## Zr6Hf2AsP7 (Fmm2), short dopant–dopant distance
optB88-vdW results
remark: doubtful: it includes the strain energy of another functional's geometry
pair interaction energy (negative = attractive): -0.023 eV

## GaAl7Pd8 (Cmmm), middle dopant pair
PET-OMat-S (machine-learned potential) results
pair interaction energy (negative = attractive): -0.002 eV

## YZr5Ti6Ir6 (Cm), middle pair
r²SCAN+D3(BJ) results
remark: doubtful: it includes the strain energy of another functional's geometry
pair interaction energy (negative = attractive): -0.017 eV

## Al4BaSeS6 (P1), long dopant–dopant distance
r²SCAN results
remark: doubtful: the reference from which the result counts may be unsound
pair interaction energy (negative = attractive): -0.031 eV

## Au18Pt2Pd13 (P1), short dopant–dopant distance
EAM (force field) results
pair interaction energy (negative = attractive): -0.078 eV

## Co7FeNb8Si8 (Fmm2), short dopant–dopant distance
r²SCAN+rVV10 results
pair interaction energy (negative = attractive): 0.092 eV

## Ag9Cu2Ti16 (C2/m), long dopant–dopant distance
EAM (force field) results
pair interaction energy (negative = attractive): 0.011 eV

## CdAl5Ni2Pt3Co (P1), long dopant–dopant distance
r²SCAN results
remark: not the ground state; doubtful: the cell, or its vacuum, may be too small for this result
pair interaction energy (negative = attractive): 0.050 eV